Calculated properties

compound  space group  case  method  remark  result
Al  #225  cleavage fracture on a (111) plane decorated with Zr_Al substitutional defects, 3.63 Zr atoms/nm² (1 per 4 primitive surface cells), charge-neutral supercell, cleaved between atomic layers 2.30 Å apart  RPBE on rescaled r²SCAN geometries  not checked against measurements  W_sep(with Zr) − W_sep(pure) per Zr atom for rigid cleavage 0.37 eV; maximum traction under rigid separation (estimated at the r2SCAN peak-traction opening) 12.2 GPa; relative change in cohesive strength vs. the pure crystal (estimated at the r2SCAN peak-stress separation) 12.4 %
gaseous PF5⁺  -  doublet, in loosely held pieces, cation of: phosphorus pentafluoride  ωB97X-D3(BJ)  -  Hirshfeld atomic charge of P 0.84 e; min. signed Hirshfeld charge on one F atom 0.03 e; maximum Hirshfeld partial charge among the F atoms 0.05 e; unpaired spin population on phosphorus from Hirshfeld analysis 0.00; lowest Hirshfeld spin population on a single F atom 0.00; most positive spin population of an individual fluorine atom from Hirshfeld analysis 1
amorphous In-Ga-Zn oxide (In:Ga:Zn = 2:1:1)  -  O atom (bonded to 1 In, 1 Ga and 1 Zn; 3.63 Å from the defect) at an O vacancy (charge 0; the missing O was bonded to 2 In and 2 Zn; nearest metals Zn at 1.6 Å, Zn at 1.9 Å, In at 2.1 Å, In at 2.5 Å and Ga at 3.4 Å)  DFT (r2SCAN)  not checked against measurements; a learned potential made the glass; with the core hole its sign may differ  initial-state O 1s core-level binding energy shift relative to the O average in the defect-free film -0.12 eV; initial-state O 1s core-level binding energy shift relative to the same atom in the defect-free structure -0.05 eV
gas-phase reaction Bi(CF3)Cl2 → BiCl2 + CF3  -  -  a collision-limit estimate on CCSD(T)//PBE0-D3(BJ)  not checked against measurements  log10 of the upper limit to the high-pressure-limit rate constant (s⁻¹) at 200 °C -1.7; log10 of the upper limit to the high-pressure-limit rate constant (s⁻¹) at 300 °C 1.9; log10 of the upper limit to the high-pressure-limit rate constant (s⁻¹) at 400 °C 4.4
the reaction SiH4* + Cl* → SiH3* + HCl* on Si-terminated hexagonal MoSi2(10-11)  -  -  harmonic transition-state theory on rev-vdW-DF2  this method missed its lab check on barriers  log10 of the forward rate constant in site⁻¹ s⁻¹ at 200 °C and unit coverages -5.5; log10 of the forward rate constant in site⁻¹ s⁻¹ at 300 °C and unit coverages -2.4; log10 of the forward rate constant in site⁻¹ s⁻¹ at 400 °C and unit coverages -0.3; log10 of the reverse rate coefficient in s⁻¹ per surface site at 300 °C, for unit coverages of the reacting species 2.2
low-density a-InGaZnO4 model with ρ = 4.75 g·cm⁻³  -  O atom (bonded to 1 In and 2 Zn at 1.85 to 2.08 Å), quenched, defect-free, sample ID 2  r²SCAN with semicore states  such values missed their lab check; a learned potential made the glass  electric quadrupole coupling constant C_Q of the O-17 nucleus 5.77 MHz
fluorinated β-Ga2O3 (010) surface with an F coverage of 11.6 nm⁻²  -  ligand transfer F* + GeCl4 → Cl* + GeFCl3, which hands Cl to a top Ga atom (originally bonded to 3 F and 2 O), 1.37 nm² supercell  transition-state theory on HSE06-D3(BJ)//r²SCAN+rVV10  r2SCAN+rVV10 missed its lab check on barriers; the products lie above the transition state; the surface is metastable, as it has a lower form  lg(r/s⁻¹) per free surface site at 150 °C, starting from the gas at a pressure of 1 Torr 2.9; lg(r/s⁻¹) per free surface site at 250 °C, starting from the gas at a pressure of 1 Torr 2.4; lg(r/s⁻¹) per free surface site at 350 °C, starting from the gas at a pressure of 1 Torr 2.0; log10 of the surface reaction rate constant in s⁻¹ at 150 °C, from the adsorbed state 6.6; log10 of the surface reaction rate constant in s⁻¹ at 250 °C, from the adsorbed state 7.8; log10 of the surface reaction rate constant in s⁻¹ at 350 °C, from the adsorbed state 8.5
hydroxylated monoclinic-phase HfO2 (-111), OH site density 2.3 per nm² terminal plus 2.3 per nm² bridging  -  reaction O-H* + SiMe3(NMe2) → O-SiMe3* + HNMe2 (first ligand exchange), 1.31 nm² supercell  r²SCAN+rVV10  this method missed its lab check on barriers; other bonds change too; the barrier may be largely the molecule's release from another site  activation energy from the adsorbed state 0.75 eV; E_TS − E(separated reactants) -0.51 eV; reverse activation energy from the adsorbed products 1.00 eV; overall energy barrier including desorption (largest rise from any state to a later one) 0.75 eV
quartz (SiO2)  #154  vacancy–magnesium complex (V_O–Mg_Si), charge +1, spin 1/2, about C1 symmetry, nucleus: Mg with 3 O at 1.80 to 1.96 Å, part of the defect, 1.96 Å from the atom with the most spin  hybrid DFT (HSE06)  HSE06, which gave the structure, may spread the hole too far  ²⁵Mg quadrupolar coupling constant C_Q -35.4 MHz; EFG asymmetry parameter η 0.76; atomic spin population (Voronoi partitioning) -0.007 electrons; s-projected spin magnetization within the atom's PAW sphere -0.002 electrons; atomic p spin population ρ_p (PAW sphere) -0.002 electrons; d-orbital spin population in the atom's PAW sphere -0.001 electrons
dissociation of adsorbed ZnF2 into adsorbed ZnF and F on Rh(111)  -  -  harmonic transition-state theory on optB88-vdW//rev-vdW-DF2  the same calculation in rev-vdW-DF2 missed its lab check on barriers  log10 of the forward rate coefficient in s⁻¹ at 200 °C 11.2; log10 of the forward rate coefficient in s⁻¹ at 300 °C 11.5; log10 of the forward rate coefficient in s⁻¹ at 400 °C 11.7; log10 of the reverse rate coefficient in s⁻¹ per surface site at 300 °C, for unit coverages of the reacting species 11.2; log10 of the reactive sticking coefficient at 300 °C 0.0
gaseous VCl3(SH)⁺  -  singlet, cation of: trichloro(sulfanyl)vanadium  ωB97X-D3(BJ)  -  widest angle at vanadium between V–Cl and V–S bonds 109 degrees
polar Pca2₁ HfO2 with cation-site fractions of 6.25% In and 6.25% Nb  -  zero stress, single Hf28In2Nb2O64 SQS, homogeneous polarization switching via the tetragonal phase  DFT-PBEsol  not checked against measurements; the tetragonal structure is distorted  polarization switching barrier 71.6 meV per formula unit; ΔE between final and initial polarization states, E_final − E_initial, with dopants kept on their original sites -1.0 meV per formula unit; c-axis spontaneous polarization, half the polarization change on switching 54.3 μC cm⁻²
TiSi2  #70  free-standing [001] nanowire (d = 1 nm), axes chosen so that a < b < c, 48-atom Ti16Si32 repeat unit  DFT (r2SCAN)  partly reconstructed from the ideal cut; magnetic here, unlike the bulk, perhaps spuriously; functionals differ widely on its moments  maximum magnetic moment per atomic site 0.55 μ_B; minimum local magnetic moment (negative if antiparallel to the largest) -0.03 μ_B; Σμ_i over all atoms in the 48-atom cell 2.15 μ_B
SiF(OH)⁻ + OH channel of dissociative attachment to SiF(OH)2 in the gas phase  -  -  ωB97M-V//ωB97X-D3(BJ)  not checked against measurements  0 K thermochemical limit for the reaction 3.34 eV
rutile SnO2  -  vacancy on the Sn sublattice, defect charge -4, conc. 1E20 cm-3, temp. 300 K, relaxation-time approx., w/o free-carrier scattering  r²SCAN + T-matrix and Boltzmann transport  this method missed its lab check on dopants that give free carriers; the defect's scattering is probably a little low; the change in the bonds probably reaches beyond the atoms calculated; a lower structure may have been missed; this charge state may not be the stable one  frequency at which the cumulative κ_L reaches 50% of its total 2.2 THz; phonon mean free path ℓ at which the normalised accumulated κ is 50% 61 nm
the reaction SiH3N(CH3)2* → N(CH3)2* + SiH3* on Si-terminated tetragonal WSi2(112)  -  -  rev-vdW-DF2  this method missed its lab check  activation barrier relative to the adsorbed reactant 0.61 eV; E_TS relative to the gas-phase reactant -0.71 eV